Crystal	System	Theory	Remark	Transition level above valence band of amorphous Si3N4 (+2/0) [eV]	Transition level above valence band of amorphous Si3N4 (+1/0) [eV]
O vacancy near the interface of SiO2 on Si3N4 (model 2)	at a depth of 4.2 Å in amorphous SiO₂ from interface 1, 2-fold coordinated by Si	DFT-r2SCAN	one site in one model; one charge is only metastable; the same calculation in HSE06 missed its lab check	-1.13	-2.78